DFT results

Within BEEF-vdW, AgCu8 in I4/mmm is found to have a formation energy per atom of 0.0 eV atom⁻¹. Cu2TaTi3V2 in Pmm2 was studied in r2SCAN, where its formation energy per atom equals 0.0 eV atom⁻¹. Within PBEsol, Al2Na2SSe3 in P1 is found to have a formation energy per atom of -1.1 eV atom⁻¹. B3GaP2Sb2 in Cmm2 was studied in r2SCAN, where its formation energy per atom equals 0.1 eV atom⁻¹. Within MS2, Y2ZnGa in P4/mmm is found to have a formation energy per atom of -0.5 eV atom⁻¹. Within PBEsol+D3(BJ), InGa2TeSe2 in P3m1 (remark: doubtful: it includes the strain energy of another functional's geometry) is found to have a formation energy per atom of -0.4 eV atom⁻¹. C2NaO2 in C2/m was studied in r2SCAN, where its formation energy per atom equals -1.1 eV atom⁻¹. Within PBEsol, Ti2W2Ru in I4/mmm is found to have a formation energy per atom of -0.4 eV atom⁻¹. ordered Ta0.5Nb0.5N in Pmm2 was studied in r2SCAN+SOC, where its formation energy per atom equals -1.3 eV atom⁻¹. CaCuS3Y in C2/m was studied in SevenNet-l3i5 (machine-learned potential), where its formation energy per atom equals -1.6 eV atom⁻¹. CoFe2Ni5 in P2/m was studied in r2SCAN, where its formation energy per atom equals -0.1 eV atom⁻¹. Within r2SCAN-L, SnSi3CGe3 in R3m (remark: doubtful: it includes the strain energy of another functional's geometry) is found to have a formation energy per atom of 0.2 eV atom⁻¹. Within RPA@r2SCAN, Al2CaMg2 in I4/mmm is found to have a formation energy per atom of -0.1 eV atom⁻¹. Within r2SCAN+SOC, C3Nb4 in C2/m is found to have a formation energy per atom of -0.6 eV atom⁻¹. Si6TiV2 in C222 was studied in r2SCAN+SOC, where its formation energy per atom equals -0.5 eV atom⁻¹. AlGaIn6N8 in P3m1 was studied in PBEsol, where its formation energy per atom equals -0.2 eV atom⁻¹. AuF6MgNa in P312 was studied in HSE06, where its formation energy per atom equals -2.1 eV atom⁻¹. Cu3Sb2Y in P-3m1 was studied in HSE06, where its formation energy per atom equals -0.5 eV atom⁻¹. Within HSE06, InMgNSc2 in P4/mmm is found to have a formation energy per atom of -1.0 eV atom⁻¹. Within HSE06, PtW2 in I4/mcm is found to have a formation energy per atom of 0.1 eV atom⁻¹. RuSiTi in P-62m was studied in PET-OMat-S (machine-learned potential), where its formation energy per atom equals -0.8 eV atom⁻¹. GaMg2N4P in Pmn21 was studied in r2SCAN, where its formation energy per atom equals -1.0 eV atom⁻¹. Within PBEsol+D3, CdZn4S5 in R3m is found to have a formation energy per atom of -0.8 eV atom⁻¹. AsGaIn4P4 in Imm2 was studied in HSE06, where its formation energy per atom equals -0.4 eV atom⁻¹.